Computed values

formula & symmetry & functional & remark & result \\
\hline
Co3 Cu5 & Pmmm, orthorhombic & DFT (r2SCAN) & - & density 9.14 g/cm³; energy above competing phases 72 meV/atom; cohesive energy 4.13 eV/atom; states at Fermi level 0.49 per eV per atom \\
Fe7 O18 Ta3 & P312, trigonal & DFT (r2SCAN) & the magnetic order is undecided & net magnetic moment 0.2 μB per atom \\
Sr3RhO5 & Pnnm & DFT (r2SCAN) & the magnetic order is undecided & largest atomic moment 0.51 μB; magnetisation 0.09 T; size of the spin polarisation at Fermi level 100 %; lead of parallel spins over the best other order 0.0 meV per magnetic atom \\
B4 C1 & R3̄m, rhombohedral & SCAN & - & volume 16 Å³ per atom \\
B4 Fe1 Ru2 Zr1 & P6̄m2, hexagonal & DFT (r2SCAN) & - & bulk modulus 212 GPa \\
PtTiF7 & C2 & r2SCAN+rVV10 & - & calculated band gap 1.8 eV \\
Ti5W3In2 & R-3m & DFT (r2SCAN) & - & volume 17 Å³ per atom \\
Co1 Cr3 Te6 & P3̄1c, trigonal & DFT (r2SCAN) & - & volume 24 Å³ per atom \\